Calculated properties

According to hybrid DFT (HSE06), the (001) facet of lanthanum nickel germanide LaNiGe$_{2}$ (Pnma) (film thickness 15.7 Å) (remark: doubtful: it includes the strain energy of another functional's geometry) has a surface energy per unit area of 1.24 J/m2. According to hybrid DFT (HSE06), the (100) surface of TlCuBiCl6 (C2) (13.8 Å film) has an E$_{vac}$ − E$_{CBM}$ of 5.35 eV. At the optB88-vdW level, a $\mathrm{Ge_{Al}}$ center (next to 12 Al) in Au-Al compound AuAl$_{7}$ (Fm-3m) (site fraction 1/56) (remark: doubtful) shows a density of electronic states g(E) within roughly 0.4 eV on either side of the Fermi level of 0.367 states/eV per atom. At the WC level, CuAlSeTe(010) (Cc) (film thickness 4.1 Å) shows an E$_{vac}$ − E$_{CBM}$ of 3.14 eV. At the r2SCAN+SOC level, the (11-20) facet of scandium hafnium nitride ScHfN$_{2}$ (R-3m) (film thickness 6.3 Å) (remark: doubtful: it includes the strain energy of another functional's geometry) shows a surface energy per unit area of 3.11 J/m2. At the PET-OMat-S (machine-learned potential) level, a neutral $\mathrm{Vac_{Cr}}$ center in chromium gallium titanium selenide Cr$_{3}$GaTiSe$_{8}$ (R3m) (26-atom simulation cell, with respect to the elemental phases) shows a formation enthalpy of 2.76 eV. At the DFT-PBEsol level, the lanthanum yttrium scandium oxide La$_{2}$YScO$_{6}$ (P2$_{1}$/c) shows a m$_{e}$* of 1.49 mₑ. At the DFT (r2SCAN) level, the (100) facet of cobalt manganese sulfide CoMnS$_{3}$ (P2$_{1}$/m) (film thickness 17.0 Å) (remark: doubtful) shows a surface energy per unit area of 0.63 J/m2. According to DFT-PBEsol, a neutral $\mathrm{Vac_{Ru}}$ center in Ta-W-Ru compound Ta$_{2}$W$_{2}$Ru (I4/mmm) (25 atoms/cell) has a density of electronic states g(E) within roughly 0.4 eV on either side of the Fermi level of 0.567 states/eV per atom. According to DFT (r2SCAN), a $\mathrm{Au_{Pd}}$ center (12-fold site) in La-Pd-Cu compound LaPd$_{8}$Cu$_{4}$ (C2/m) (site fraction 1/16) has a lattice parameter a of 10.23 Å, a lattice parameter b of 8.909 Å, a length of lattice vector c of 5.020 Å, an average distance from the dopant site to its 12 nearest neighbors of 2.806 Å and a relative variation of the volume per atom of 0.696 %. According to HISS, the (11-20) surface of CoCu6Al (R-3m) (6.0 Å film) has a net magnetization of 0.24 μB/atom. At the HISS level, a neutral $\mathrm{Vac_{Ba}}$ center in Ba-Y-In compound BaYIn$_{2}$ (P4/mmm) (32 atoms/cell) shows a density of electronic states g(E) within roughly 0.4 eV on either side of the Fermi level of 0.503 states/eV per atom. According to MS2, a $\mathrm{Ta_{V}}$ center in scandium vanadium oxide ScVO$_{4}$ (Cmcm) (site fraction 1/6) (remark: doubtful: it includes the strain energy of another functional's geometry) has a ΔE$_{sub}$ of -1.02 eV. According to revM06, Au substituting for Cu in chalcopyrite CuInSe2 (I-42d) (1 in 8) has a computed largest E$_{g}$ near the Fermi energy of 2.208 eV and a computed highest occupied to lowest unoccupied eigenvalue gap of 2.208 eV. Experimentally, undoped CuInSe2 (chalcopyrite, I-42d) has a band gap of 1.04 eV (300 K). According to rMS-RPBEl, Cs2UBr6 (Fm-3m) (remark: doubtful) has a computed band gap E$_{g}$ of 0.00 eV. At the DFT-PBEsol level, the (110) facet of La-Y-Cu compound LaYCu$_{2}$ (Fm-3m) (film thickness 12.4 Å) shows a density of electronic states g(E) within roughly 0.2 eV on either side of the Fermi level of 0.922 states/eV per atom.